DFT results

r²SCAN run on UCr6P4 (Pmmn) finished: band centre from the Fermi level (filled shells, P 3p) = -4.65 eV
r²SCAN+rVV10 run on Y6Bi2SbTe3 (C2/m) finished: band centre from the Fermi level (filled shells, Sb 5s) = -10.09 eV, electrons per atom (filled shells, Sb 5p) = 3.9, band centre from the Fermi level (filled shells, Sb 5p) = -3.17 eV, electrons per atom (filled shells, Te 5s) = 1.6, band centre from the Fermi level (filled shells, Te 5s) = -12.83 eV, electrons per atom (filled shells, Te 5p) = 4.6
r²SCAN+rVV10 run on GeIrS3 (P21/m) finished: band centre from the Fermi level (filled shells, S 3p) = -4.06 eV
r²SCAN+rVV10 run on La5Te7 (C2/m) finished: band centre from the Fermi level (filled shells, Te 5p) = -3.23 eV
r²SCAN+rVV10 run on Y6Ge3TeS2 (C2/m) finished: band centre from the Fermi level (filled shells, Te 5s) = -12.11 eV, electrons per atom (filled shells, Te 5p) = 4.5, band centre from the Fermi level (filled shells, Te 5p) = -3.75 eV, electrons per atom (filled shells, S 3p) = 4.8, band centre from the Fermi level (filled shells, S 3p) = -4.26 eV
r²SCAN+rVV10 run on Pu3I7Cl (P3m1) finished: band centre from the Fermi level (filled shells, Cl 3p) = -5.71 eV
r²SCAN+rVV10 run on La8SbP3Te4 (R-3m) finished: band centre from the Fermi level (filled shells, Te 5p) = -3.54 eV
r²SCAN+rVV10 run on TlAuS2 (P4/mbm) finished: band centre from the Fermi level (filled shells, S 3p) = -3.43 eV
r²SCAN+rVV10 run on RaEuAgS3 (C2/m) finished: band centre from the Fermi level (filled shells, S 3p) = -2.13 eV
r²SCAN run on Y2CTe (R3m) finished: band centre from the Fermi level (filled shells, Te 5p) = -2.85 eV
r²SCAN+rVV10 run on In2SnBi2 (C2/m) finished: band centre from the Fermi level (filled shells, Sn 5p) = -3.01 eV, electrons per atom (filled shells, Bi 6s) = 1.9, band centre from the Fermi level (filled shells, Bi 6s) = -10.77 eV, electrons per atom (filled shells, Bi 6p) = 3.0, band centre from the Fermi level (filled shells, Bi 6p) = -2.84 eV
r²SCAN run on Lu3TlC (Pm-3m) finished: band centre from the Fermi level (filled shells, Tl 6p) = -1.60 eV, electrons per atom (filled shells, C 2p) = 3.4, band centre from the Fermi level (filled shells, C 2p) = -2.43 eV
r²SCAN run on LaB2C2 (I4/mcm) finished: band centre from the Fermi level (filled shells, C 2p) = -5.01 eV
r²SCAN+rVV10 run on La6SnSb5 (C2/m) finished: band centre from the Fermi level (filled shells, Sn 5p) = -0.68 eV, electrons per atom (filled shells, Sb 5s) = 1.5, band centre from the Fermi level (filled shells, Sb 5s) = -8.30 eV, electrons per atom (filled shells, Sb 5p) = 3.8, band centre from the Fermi level (filled shells, Sb 5p) = -1.51 eV
r²SCAN+rVV10 run on Y8SbP3Te4 (R-3m) finished: band centre from the Fermi level (filled shells, P 3p) = -3.37 eV, electrons per atom (filled shells, Te 5s) = 1.6, band centre from the Fermi level (filled shells, Te 5s) = -12.35 eV, electrons per atom (filled shells, Te 5p) = 4.6, band centre from the Fermi level (filled shells, Te 5p) = -3.98 eV
r²SCAN run on ScZrAsP (P4/mmm) finished: band centre from the Fermi level (filled shells, As 4p) = -3.54 eV, electrons per atom (filled shells, P 3p) = 3.9, band centre from the Fermi level (filled shells, P 3p) = -3.82 eV
r²SCAN+rVV10 run on CuIn2AsSe2 (I-4m2) finished: band centre from the Fermi level (filled shells, As 4s) = -11.21 eV, electrons per atom (filled shells, As 4p) = 3.8, band centre from the Fermi level (filled shells, As 4p) = -3.23 eV, electrons per atom (filled shells, Se 4p) = 4.6, band centre from the Fermi level (filled shells, Se 4p) = -3.64 eV
r²SCAN+rVV10 run on Ba2InGa2Sb4 (C2/m) finished: band centre from the Fermi level (filled shells, Ga 4s) = -6.41 eV, electrons per atom (filled shells, Ga 4p) = 2.1, electrons per atom (filled shells, Sb 5s) = 1.6, band centre from the Fermi level (filled shells, Sb 5s) = -9.31 eV, electrons per atom (filled shells, Sb 5p) = 3.8, band centre from the Fermi level (filled shells, Sb 5p) = -2.77 eV
r²SCAN+rVV10 run on La8As3PS4 (R-3m) finished: band centre from the Fermi level (filled shells, As 4p) = -2.52 eV, electrons per atom (filled shells, P 3p) = 3.8, band centre from the Fermi level (filled shells, P 3p) = -2.59 eV, electrons per atom (filled shells, S 3p) = 4.6, band centre from the Fermi level (filled shells, S 3p) = -4.45 eV
r²SCAN+rVV10 run on La4PdPTe2 (P2/m) finished: band centre from the Fermi level (filled shells, P 3p) = -2.54 eV, electrons per atom (filled shells, Te 5s) = 1.6, band centre from the Fermi level (filled shells, Te 5s) = -11.78 eV, electrons per atom (filled shells, Te 5p) = 4.4, band centre from the Fermi level (filled shells, Te 5p) = -3.51 eV
r²SCAN run on Tl2Cr3Se6 (C2/m) finished: band centre from the Fermi level (filled shells, Se 4p) = -2.66 eV
r²SCAN+rVV10 run on LaSnTe (P4/nmm) finished: band centre from the Fermi level (filled shells, Sn 5p) = -1.93 eV, electrons per atom (filled shells, Te 5s) = 1.6, band centre from the Fermi level (filled shells, Te 5s) = -10.71 eV, electrons per atom (filled shells, Te 5p) = 4.4, band centre from the Fermi level (filled shells, Te 5p) = -2.40 eV
r²SCAN+rVV10 run on La4BiTe2Se (P2/m) finished: band centre from the Fermi level (filled shells, Bi 6p) = -2.44 eV, electrons per atom (filled shells, Te 5s) = 1.6, band centre from the Fermi level (filled shells, Te 5s) = -12.14 eV, electrons per atom (filled shells, Te 5p) = 4.4, band centre from the Fermi level (filled shells, Te 5p) = -3.90 eV, electrons per atom (filled shells, Se 4p) = 4.5
r²SCAN run on In5Ga5Bi (P-6m2) finished: band centre from the Fermi level (filled shells, Ga 4p) = -4.02 eV, electrons per atom (filled shells, Bi 6s) = 1.8, band centre from the Fermi level (filled shells, Bi 6s) = -10.72 eV, electrons per atom (filled shells, Bi 6p) = 3.1, band centre from the Fermi level (filled shells, Bi 6p) = -2.55 eV